r²SCAN gives a substitutional As impurity at the Bi site in BiAgBa (P6₃/mmc) (1 of 8 replaced) a lattice constant a of 4.938 Å, a lattice constant c of 9.309 Å, a mean distance from the doped site to its 3 nearest neighbours of 2.680 Å and a change in volume per atom of -2.057 %.